Task: estimate the RPBE on r2SCAN geometries result for a recoiling Si atom in SiC (P63mc) (4H polytype, on one of the polytype's inequivalent sites, bonded to 4 C, 192-atom cell at 0 K, kicked about 3° off [000-1], 68° from pointing at a bonded neighbour, on a line that passes 0.2 Å from the C atom 3.1 Å ahead, one trajectory after a recoil of 42.8 eV) (remark: not checked against measurements).
Answer: trajectory maximum of E_pot − E_pot(perfect crystal) 29.55 eV

Task: estimate the PBEsol on r2SCAN geometries result for a knocked-on gallium atom in gallium phosphide (F-43m) (13.1 eV transferred to an atom coordinated to 4 P, single event, 144 atoms per cell, 0 K, initial momentum along [-1 1 0.2], 43° off the direction to a bonded atom, Ga lying 3.8 Å downrange at a lateral offset of 0.5 Å) (remark: not checked against measurements).
Answer: trajectory maximum of E_pot − E_pot(perfect crystal) 9.01 eV

Q: What does RPBE on r2SCAN geometries give for a recoiling As atom in InGaAs2 (CuAu-ordered zinc blende structure, bonded to 2 Ga and 2 In, 144-atom cell at 0 K, kicked along [1 -0.15 -0.7], 42° from pointing at a bonded neighbour, on a line that passes 1.1 Å from the As atom 4.2 Å ahead, one trajectory after a recoil of 15.7 eV) (remark: not checked against measurements)?
A: The trajectory maximum of E_pot − E_pot(perfect crystal) is 11.08 eV.

Task: estimate the HSE06 on r2SCAN geometries result for a knocked-on sulfur atom in molybdenum disulfide (2H polytype, 3 Mo bonds, 150-atom cell, 0 K, lattice relaxed with r2SCAN+rVV10, recoil direction [-1 0.24 0.76 0.03], 38° from a bond, straight path passing 0.9 Å from the S atom 3.0 Å ahead, single trajectory, initial kinetic energy 18.8 eV) (remark: not checked against measurements).
Answer: trajectory maximum of E_pot − E_pot(perfect crystal) 15.50 eV